First-principles data

With HSE06, we obtain for O_i near the a-SiO2/a-InGaZnO4 interface (site in a-InGaZnO4 at 3.7 Å from interface no. 1, bound to 1 O in the +2 state and to 2 Ga plus 1 In in the -2 state) (remark: one site in one model; the glass itself may hold the carrier; includes a wider rearrangement of the stack; the defect moves or rebonds away from this site; not converged with the cell's size; its depth differs with its charge; this method missed its lab check) a (+2/0) charge transition level above the VBM of amorphous InGaZnO4 of 1.65 eV, a CTL (+2/0) depth below the a-InGaZnO4 CBM of 0.98 eV, a (+2/0) charge transition level above the VBM of amorphous SiO2 of 2.02 eV, a CTL (+2/0) depth below the a-SiO2 CBM of 5.45 eV, a (0/-2) charge transition level above the VBM of amorphous InGaZnO4 of 1.99 eV and a CTL (0/-2) depth below the a-InGaZnO4 CBM of 0.63 eV.

Calculations on a vacant Ga site near the interface of an amorphous HfO2 overlayer on amorphous InGaZnO4 (1.0 Å into the a-InGaZnO4 from interface 1) with HSE06 (remark: one site in one model; a metastable level; includes a wider rearrangement of the stack; an unsure charge correction; a broken-symmetry spin state; this method missed its lab check) yield a (+4/+3) charge transition level above the VBM of amorphous InGaZnO4 of 1.35 eV and a (+2/+1) charge transition level above the VBM of amorphous InGaZnO4 of 1.54 eV.

With TASK, we obtain for N_O point defect close to the interface of amorphous Al2O3 on amorphous InGaZnO4 (0.4 Å from interface 2 in a-Al2O3, coordinated by 2 Al and 2 In) (remark: one site in one model; the glass itself may hold the carrier; includes a wider rearrangement of the stack; the same calculation in HSE06 missed its lab check) a (+2/-1) charge transition level above the VBM of amorphous InGaZnO4 of 0.88 eV.